{"formula": "ordered AlP0.5As0.5", "sg": "P3m1", "case": "+2% biaxial strain in the (0001) plane", "xc": "DFT-LDA", "lattice constant a [Å]": 3.989, "cell length c [Å]": 18.95, "density [g/cm^3]": 3.049, "mean nearest-neighbor separation [Å]": 2.392, "minimum first-shell distance around Al [Å]": 2.356, "longest Al–neighbour distance in the first coordination sphere [Å]": 2.442}
{"formula": "W2MoReS8", "sg": "P3m1", "case": "-1.6% biaxial strain in the (0001) plane", "xc": "PBE+D3(BJ)", "calculated energy band gap [eV]": 0.0}
{"formula": "Si2N2O", "sg": "Cmc21", "case": "at 4 GPa", "xc": "SCAN", "calculated minimum direct band gap [eV]": 5.823}
{"formula": "Co3Ag3Sb2", "sg": "P4mm", "xc": "DFT (PBEsol)", "density [g/cm^3]": 9.898, "mean nearest-neighbor separation [Å]": 2.630, "lattice constant a [Å]": 3.956, "cell length c [Å]": 7.976, "mean bond length between the Ag site and its 12 nearest neighbours [Å]": 2.913}
{"formula": "ordered In0.25Ga0.75S", "sg": "P3m1", "case": "+2% biaxial strain in the (0001) plane", "xc": "r2SCAN+D3(BJ)", "harmonic mean of the directional hole effective masses [m_e]": 0.427, "strain energy [meV per atom]": 6.948, "mean in-plane normal stress in the tension-positive convention [GPa]": 2.464}
{"formula": "WMoO6", "case": "sheet", "xc": "hybrid DFT (HSE06)", "remark": "doubtful", "ionization potential (IP) [eV]": 9.0}
{"formula": "Hf4AgCu", "sg": "C2/m", "case": "-1% uniaxial strain along [001]", "xc": "MACE-MPA-0 (machine-learned potential)", "atomic volume [Å³/atom]": 20}
{"formula": "MgI2", "case": "sheet, +1.6% uniaxial strain in its plane, at right angles to a shortest lattice vector, other dimensions held", "xc": "MACE-MPA-0 (machine-learned potential)", "strain energy [meV per atom]": 1.234, "in-plane uniaxial stress (+ tensile, − compressive) [N/m]": 0.469}
{"formula": "SrCa2MgSn2", "sg": "Pmn2_1", "xc": "DFT (PBE)", "atomic volume [Å³/atom]": 34}
{"formula": "MnSnBi", "sg": "Fmmm", "case": "-1.5% biaxial strain in the (010) plane", "xc": "DFT-LDA", "DOS near E_F (about ±0.2 eV) [states/eV per atom]": 0.595, "spin polarization P close to the Fermi level [%]": -10.31, "largest single-site spin moment (m_max) [μ_B]": 3.254, "strain energy [meV per atom]": 3.899, "mean in-plane normal stress in the tension-positive convention [GPa]": -1.954}
{"formula": "tetragonal PbTiO3", "sg": "P4mm", "case": "-3% biaxial strain in the (001) plane", "xc": "DFT (PBEsol)", "strain energy [meV per atom]": 6.210, "mean in-plane normal stress in the tension-positive convention [GPa]": -3.019}
{"formula": "ilmenite CdTiO3", "sg": "R-3", "case": "+2% biaxial strain in the (0001) plane", "xc": "DFT-LDA", "strain energy [meV per atom]": 10.09, "mean in-plane normal stress in the tension-positive convention [GPa]": 6.968}
{"formula": "CuInS2", "sg": "C2/m", "xc": "LDA (VWN)", "DOS near E_F (about ±0.2 eV) [states/eV per atom]": 0.315, "average Fermi velocity [10⁵ m/s]": 4.086}
{"formula": "Cd4S2SeTe", "sg": "I-4m2", "xc": "DFT (r2SCAN)", "density [g/cm^3]": 6.477, "mean nearest-neighbor separation [Å]": 2.731, "lattice constant a [Å]": 5.711, "cell length c [Å]": 11.32, "mean bond length between the Cd site and its 6 nearest neighbours [Å]": 2.850}
{"formula": "Na4BaCS", "sg": "P-6m2", "case": "on the lattice of Na4SrCS", "xc": "optB88-vdW", "DOS near E_F (about ±0.2 eV) [states/eV per atom]": 0.447}
{"formula": "ZrSn3S4Se4", "sg": "P3m1", "case": "+2.4% biaxial strain in the (0001) plane", "xc": "LAK", "harmonic mean of the directional hole effective masses [m_e]": 0.346}